Calculated properties

When TlCaSiF7 in Cmcm, #63 is calculated with r²SCAN, the density is 4.08 g/cm³, the energy above competing phases is 172 meV/atom and the cohesive energy is 4.76 eV/atom.
When MnUN2 in Pmmn, #59 is calculated with r²SCAN, the net magnetic moment is 0.00 μB per atom.
When Cd2NiO4 in Fd-3m, #227 is calculated with r²SCAN, the density is 6.52 g/cm³, the energy above competing phases is 258 meV/atom, the cohesive energy is 3.47 eV/atom and the states at Fermi level is 0.28 per eV per atom.
We ran r²SCAN on Y2Cd6O9 in P-31m, #162 and found that its density is 6.99 g/cm³, its energy above competing phases is 73 meV/atom and its cohesive energy is 4.32 eV/atom.
We ran r²SCAN on LaPtSi2 in Immm, #71 and found that its volume is 19.6 Å³ per atom.
When ZrTaW in Imma, #74 is calculated with GGA-PBE, the volume is 19.5 Å³ per atom.
We ran r2SCAN+U on NaCaCrO3 in Fddd (remark: the magnetic order is undecided) and found that its largest atomic moment is 2.51 μB and its magnetisation is 0.53 T.
When MgFeO2 in Cmc21, #36 is calculated with r2SCAN+U, the formation energy is -2.17 eV per atom.